DFT results

When an isolated Br⁰–I⁰ atom pair (best candidate found for the electronic ground state) is calculated with scalar-relativistic r2SCAN, the E_HOMO at R = 1.3 Å is -4.54 eV, the E_HOMO at R = 1.4 Å is -4.69 eV, the E_HOMO at R = 1.5 Å is -4.87 eV, the E_HOMO at R = 1.6 Å is -5.07 eV, the E_HOMO at R = 1.8 Å is -5.51 eV and the E_HOMO at R = 2 Å is -5.95 eV. We ran HSE06 on r2SCAN+rVV10 geometries on B3-type ZnO with Cd at 33.3% cation-site occupancy (stress-free, Zn32Cd16O48 SQS supercell, one configuration) (remark: not checked against measurements) and found that its ΔE_VBM with respect to the wurtzite phase (aligned at anion sites) is 0.01 eV and its ΔCBM vs. wurtzite, anion alignment is -0.11 eV. When Ni on Hf's site in monoclinic HfO2 (P21/c) (charge +2, spin 1, about C1 symmetry, nucleus: O with 1 Ni at 1.94 Å and 2 Hf at 2.33 to 2.48 Å, with the most spin) is calculated with DD-PBE0 on HSE06 geometries (remark: a lower, rearranged state exists), the isotropic ¹⁷O hyperfine constant A_iso is -30.2 MHz, the anisotropic ¹⁷O hyperfine coupling constant b (A∥ = a + 2b) is -63.5 MHz, the CQ(¹⁷O) is -12.5 MHz and the site spin magnetisation (Voronoi-cell integration) is 0.929 electrons. We ran scalar-relativistic MP2 on an isolated Zn⁰–Lu⁰ atom pair (pair energy minus the sum of the isolated-atom energies, lowest state found) (remark: not checked against measurements) and found that its E_int at R = 2.8 Å is -0.167 eV. We ran RPBE//rev-vdW-DF2 on SiClF3* → SiF3* + Cl* on the Si-terminated Mo5Si3(110) surface (remark: the reactant is unbound in this method, so this means little) and found that its activation energy (Ea) relative to the adsorbed reactant state is 0.81 eV. We ran rev-vdW-DF2 on Si3H8* → SiH3SiH2SiH2* + H* on the Si-terminated NbSi2(10-12) surface (remark: it probably has a faster way to split) and found that its length of the breaking Si-H bond in the transition state is 1.94 Å, its imaginary frequency of the transition state (magnitude, rigid slab) is 338 cm⁻¹, its Bader charge on the adsorbate in the transition state (net) is -1.00 e and its zero-point energy contribution to the forward activation barrier is -0.05 eV. When a 5-atom Al cluster on θ-TaN(0001) with a full layer of NH in the sites of the next N (best structure from the search, no reaction with the substrate) is calculated with r2SCAN+rVV10 (remark: this method missed its lab check; rests on an intact structure that is metastable against reacting with the surface; the program warned about an electronic state; the slab's magnetism may be an artefact; an idealized termination), the energy cost of splitting off one atom as an isolated adatom is -0.73 eV. We ran DFT-r2SCAN on wurtzite GaN with Sc on 25% of the cation sites ((0001) film at +2% biaxial strain, one quasi-random Ga36Sc12N48 cell, lowest unconstrained path found for polarization reversal in 48 formula units) (remark: not checked against measurements) and found that its polarization switching barrier is 80.3 meV per formula unit.